{"compound": "ordered Sn0.25Ge0.125Si0.625", "space_group": "P3m1", "method": "DFT (LDA)", "remark": "doubtful: it includes the strain energy of another functional's geometry", "E_form [eV/atom]": 0.14}